Crystal & Symmetry & System & Theory & Remark & Surface energy [J/m2] \\
\hline
orthorhombic NaLiTe(001) slab & Pnma, #62 & slab thickness = 8.3 Å & TPSS & doubtful: it includes the strain energy of another functional's geometry & 0.35 \\